DFT results

At the r2SCAN meta-GGA level, tetragonal Co₂RhY₅ (I4/mcm, tetragonal) shows a field gradient Vzz (Co) of 4.88 ×10²¹ V/m², a field gradient's asymmetry (Co) of 0.35, a quadrupole coupling size (Co) of 49.6 MHz, a highest NQR line (Co) of 10.5 MHz, a field gradient Vzz (Rh) of -6.92 ×10²¹ V/m² and a field gradient's asymmetry (Rh) of 0.39. According to r2SCAN meta-GGA, tetragonal AlPd₂V (P4/mmm, tetragonal) has a field gradient Vzz (Pd) of 1.52 ×10²¹ V/m², a field gradient's asymmetry (Pd) of 0.00, a quadrupole coupling size (Pd) of 24.2 MHz, a highest NQR line (Pd) of 7.27 MHz, a field gradient Vzz (V) of -1.99 ×10²¹ V/m² and a field gradient's asymmetry (V) of 0.00. According to r2SCAN meta-GGA, pyrochlore mercury pyroantimonate has a field gradient Vzz (Sb) of -2.80 ×10²¹ V/m², a field gradient's asymmetry (Sb) of 0.00, a quadrupole coupling size (Sb) of 36.8 MHz and a highest NQR line (Sb) of 11.0 MHz. According to r2SCAN meta-GGA, orthorhombic Ho₂O₄SSi (Pbcm, orthorhombic) has a field gradient Vzz (Si) of 2.07 ×10²¹ V/m², a field gradient's asymmetry (Si) of 0.09, a field gradient Vzz (S) of -3.72 ×10²¹ V/m², a field gradient's asymmetry (S) of 0.05, a quadrupole coupling size (S) of 6.24 MHz and a highest NQR line (S) of 3.12 MHz. At the r2SCAN meta-GGA level, tetragonal CuRu₅V₄ (P4/mmm, tetragonal) shows a field gradient Vzz (Cu) of 1.71 ×10²¹ V/m², a field gradient's asymmetry (Cu) of 0.00, a quadrupole coupling size (Cu) of 9.09 MHz and a highest NQR line (Cu) of 4.54 MHz. At the r2SCAN+rVV10 level, monoclinic BiPSi (Pc, monoclinic) shows a field gradient Vzz (P) of -4.21 ×10²¹ V/m² and a field gradient's asymmetry (P) of 0.09. According to r2SCAN meta-GGA, YPd4Al8 (I4/mmm) has a field gradient Vzz (Y) of 1.78 ×10²¹ V/m² and a field gradient's asymmetry (Y) of 0.00. According to r2SCAN+rVV10, monoclinic As₂BNaRb₂ (C2/m, monoclinic) has a field gradient Vzz (Na) of 0.54 ×10²¹ V/m², a field gradient's asymmetry (Na) of 0.65, a quadrupole coupling size (Na) of 1.36 MHz and a highest NQR line (Na) of 0.727 MHz. At the r2SCAN+U level, BiVO(PO4) (P-1) shows a field gradient Vzz (Bi) of -79.0 ×10²¹ V/m², a field gradient's asymmetry (Bi) of 0.40, a quadrupole coupling size (Bi) of 806 MHz, a highest NQR line (Bi) of 133 MHz, a field gradient Vzz (V) of 1.96 ×10²¹ V/m² and a field gradient's asymmetry (V) of 0.42. According to r2SCAN meta-GGA, orthorhombic CuMg₂Zn (Cmcm, orthorhombic) has a field gradient Vzz (Mg) of -0.88 ×10²¹ V/m², a field gradient's asymmetry (Mg) of 0.73, a quadrupole coupling size (Mg) of 4.25 MHz, a highest NQR line (Mg) of 1.18 MHz, a field gradient Vzz (Cu) of -1.09 ×10²¹ V/m² and a field gradient's asymmetry (Cu) of 0.23. At the r2SCAN meta-GGA level, orthorhombic Cu₅Ge₂Ni (Pbam, orthorhombic) shows a field gradient Vzz (Ni) of -5.02 ×10²¹ V/m², a field gradient's asymmetry (Ni) of 0.08, a quadrupole coupling size (Ni) of 19.7 MHz, a highest NQR line (Ni) of 9.84 MHz, a field gradient Vzz (Ge) of 2.78 ×10²¹ V/m² and a field gradient's asymmetry (Ge) of 0.23. At the r2SCAN meta-GGA level, hexagonal AlCoPa (P6̄2m, hexagonal) shows a field gradient Vzz (Al) of -0.83 ×10²¹ V/m², a field gradient's asymmetry (Al) of 0.16, a quadrupole coupling size (Al) of 2.95 MHz and a highest NQR line (Al) of 0.882 MHz.